Calculated properties

HSEsol predicts that Mg2Pd2Al (Immm) has a computed band gap of 0.00 eV.

HSE06 predicts that YNiB$_2$ (Amm2, no. 38) (+2.25% uniaxial strain along [100]) has a computed band gap of 0.00 eV.

HSE06 gives Mg$_5$Au$_3$ (Cmmm, no. 65) a computed band gap of 0.00 eV.

LDA predicts that LiNbO3-type magnesium metatitanate (+1% biaxial strain in the (10-10) plane) has a computed band gap of 3.44 eV. As measured, unstrained MgTiO3 (R-3) has a band gap of 3.7 eV (298 K).